{"formula": "amorphous InGaZnO4 (cooled at 3 K/ps)", "case": "O atom (of those within 4 Å) whose 1s level changes most at an O vacancy holding one H (charge +1)", "xc": "LAK ΔSCF on r2SCAN geometries", "remark": "not checked against measurements; a learned potential made the glass; without the cell's charged background, about 0.2 eV higher per unit of positive charge; some sites include a lasting rearrangement of the glass", "O 1s ⟨ΔEb⟩ over 21 sites (zero at the mean O binding energy of the film without defects) [eV]": -0.06, "lowest O 1s core-level shift among 21 sites, relative to the mean O 1s binding energy of the defect-free film [eV]": -1.21, "maximum ΔEB(O 1s) over 21 sites, referenced to the mean for O in the defect-free film [eV]": 0.92, "O 1s core-level binding energy shift relative to the O average in the defect-free film, averaged over the 3 sites bonded to 2 In and 1 Ga [eV]": -0.22, "O 1s core-level binding energy shift relative to the O average in the defect-free film, averaged over the 3 sites bonded to 1 In and 2 Ga [eV]": 0.52}
{"formula": "loss of one Cl atom from adsorbed SiCl₂I₂ to the surface, forming SiClI₂* and Cl*, on Si-terminated Mo₃Si(110)", "xc": "RPBE//rev-vdW-DF2", "remark": "not checked against measurements", "ΔE_rxn (species adsorbed separately) [eV]": -0.47}